At the full matrix elements in PBEsol, on HSE06's bands level, monoclinic Al5As3Se3 (space group No. 8) (carriers: both) shows an electron mobility from full matrix elements of 200 cm²/(V s) and a hole mobility from full matrix elements of 9 cm²/(V s).

According to Boltzmann equation in r2SCAN+U, triclinic CrTi2O5 (space group No. 2) has a share of the lattice thermal conductivity that is tunnelling between modes at 600 K by the Boltzmann equation in r2SCAN+U of 12.66 % and a mean width of the phonons, as a share of their frequency, at 600 K by the Boltzmann equation in r2SCAN+U of 2.60 %.

According to DFT-r2SCAN, the tetragonal HfZr5Si4 (130) surface (space group No. 83) has a surface energy of 2.16 J/m².

According to Boltzmann equation in the hybrid HSE06, fergusonite lutetium niobate has a share of the lattice thermal conductivity that is tunnelling between modes at 300 K by the Boltzmann equation in HSE06 of 9.28 %, a ratio of the best direction's lattice thermal conductivity to the worst's at 300 K by the Boltzmann equation in HSE06 of 1.37, a lattice thermal conductivity in its worst direction at 300 K by the Boltzmann equation in HSE06 of 3.65 W/(m K), a mean width of the phonons, as a share of their frequency, in HSE06 at 300 K of 2.6 % and a mean lattice thermal conductivity in HSE06 at 300 K of 4.53 W/(m K).

At the r2SCAN with independent particles and HSE06's gap, where absorption reaches 1 per μm level, gamma-dicalcium silicate (gap: HSE06, wavelength: 589, thickness: 500) (remark: by direct transitions alone, 0.58 eV above the indirect gap) shows a photon energy at which absorption reaches 1 per μm of 6.50 eV.

According to DFT-r2SCAN, the orthorhombic lanthanum titanium oxynitride (100) surface (space group No. 24) has a surface energy of 1.44 J/m².

At the Boltzmann equation in PBEsol level, orthorhombic Zn2GeSiN4 (space group No. 31) (temperature: 300) shows a mean lattice thermal conductivity at 300 K by the Boltzmann equation in PBEsol of 57.13 W/(m K), a lattice thermal conductivity in its worst direction at 300 K by the Boltzmann equation in PBEsol of 49.64 W/(m K), a ratio of the best direction's lattice thermal conductivity to the worst's at 300 K by the Boltzmann equation in PBEsol of 1.26, a mean width of the phonons, as a share of their frequency, at 300 K by the Boltzmann equation in PBEsol of 0.59 % and a share of the lattice thermal conductivity that is tunnelling between modes at 300 K by the Boltzmann equation in PBEsol of 0.31 %.

At the DFT-HSE06 level, monoclinic KAu(SO4)2 (space group No. 15) shows a calculated least direct gap of 3.24 eV.

According to r2SCAN with the coupling to phonons, Sc4AsSe3 (space group Pm-3m) has a Sommerfeld coefficient γ in r2SCAN of 14.69 mJ/(mol K²).

At the r2SCAN+U, of the electrons alone, at long wavelengths level, Y2MoO6 (space group C2/c) shows a birefringence of 0.077 and a refractive index of 2.088.

At the phonons at Γ and the response to a field (r2SCAN+rVV10) level, orthorhombic CdZn2Te3 (space group No. 44) (temperature: 900, bands: hse06, carriers: holes, doping: 19) shows a static permittivity, as AMSET was given it of 10.5 and a polar phonon's effective energy of 23 meV.

According to DFT-r2SCAN, rock salt strontium polonide has a calculated band gap of 2.01 eV.

At the DFT-r2SCAN level, cubic thulium aluminum garnet (space group No. 230) shows a bulk modulus of 195 GPa.

According to DFT-r2SCAN, monoclinic Cu2HfSe3 (space group No. 12) has a density of 7.18 g/cm³, an energy above competing phases of 0 meV/atom and a cohesive energy of 4.48 eV/atom.

At the r2SCAN+rVV10 level, zinc blende beryllium polonide (space group No. 216) shows a density of 7.25 g/cm³, an energy above competing phases of -105 meV/atom and a cohesive energy of 3.28 eV/atom. Measurements on BePo (F-43m) find a density of 7.3 g/cm³ (sphalerite).

At the r2SCAN+DMFT at 600 K with no U on the anions, paramagnetic, at long wavelengths level, tetragonal K2V3O8 (space group No. 100) shows a long-wave refractive index by DMFT of 2.04.

According to r2SCANh, hexagonal strontium oxide (space group No. 194) has a calculated band gap of 3.78 eV. In the lab, SrO (Fm-3m) shows a band gap of 6.0 eV.

At the scattering in proportion to the density of states in r2SCAN with spin-orbit coupling level, rhombohedral PbSb2Te4 (space group No. 166) (temperature: 900, doping: 20) shows a Seebeck coefficient with 10²⁰ electrons per cm³ at 900 K, with scattering in proportion to the density of states of -55 μV/K and a Seebeck coefficient with 10²⁰ holes per cm³ at 900 K, with scattering in proportion to the density of states of 65 μV/K.

According to DFT-r2SCAN, the (20-3) surface of Sc5O7 (space group C2/m) has a surface energy of 1.13 J/m².

At the r2SCAN+rVV10 level, tetragonal Nb4N5 (space group No. 87) shows a density of 7.28 g/cm³, an energy above competing phases of 28 meV/atom, a cohesive energy of 6.96 eV/atom and a states at Fermi level of 0.19 per eV per atom.

According to r2SCAN+D4, rhombohedral As2Te2Se (space group No. 166) has a formation energy of -0.04 eV per atom.

At the DFT-HSE06 level, monoclinic CaLaMgTaO6 (space group No. 7) shows a calculated band gap of 5.94 eV.

At the r2SCAN+U level, orthorhombic MgNi4O8 (space group No. 44) (temperature: 300) shows a share of the heat-carrying phonons' scattering that is by four-phonon collisions at 300 K by the Boltzmann equation in r2SCAN+U of 1.0 % and a free path beyond which half of the heat is carried at 300 K by the Boltzmann equation in r2SCAN+U of 79.0 nm.

According to DFT-r2SCAN, orthorhombic Mg2(BO3)F (space group No. 62) has an electronic permittivity by r2SCAN of 2.53.

At the r2SCAN+U level, ScV2O6 (space group Cm) shows a calculated least direct gap of 0.58 eV.

According to DFT-HSE06, cubic Rb2TlSbBr6 (space group No. 225) has a calculated band gap of 1.25 eV.

At the DFT-r2SCAN level, hexagonal aluminum diboride (space group No. 191) (wavelength: 215, thickness: 10) shows a contrast of the reflectance between polarisations at 215 nm of 20 points.

According to DFT-r2SCAN, monoclinic NaBa3O2 (space group No. 11) has a magnetic moment of 0.00 μB per atom.

At the DFT-r2SCAN level, the tetragonal MgBeSi2P4 (103) surface (space group No. 82) (remark: may be polar) shows a surface energy of 1.05 J/m².

At the DFT-r2SCAN level, cubic yttrium fluoride (space group No. 221) shows a shear modulus of 30 GPa and a Young's modulus of 80 GPa.

At the a photodiode's simulation (drift-diffusion, with HSE06's gap and carriers and r2SCAN+rVV10's spectrum) level, rhombohedral InSb3S6 (space group No. 160) shows a photodiode bandwidth of 3.27 GHz, a bandwidth-efficiency product of 2.19 GHz, a saturation current density of 2037.7 A/cm² and a quantum efficiency at 980 nm of 67 %.

According to r2SCAN with independent particles and HSE06's gap, at 589 nm, hexagonal SrScSi4N7 (space group No. 186) (gap: HSE06, wavelength: 589, thickness: 500) has a refractive index at 589 nm, if that lies below the direct gap of 2.19 and a birefringence at 589 nm, if that lies below the direct gap of 0.010.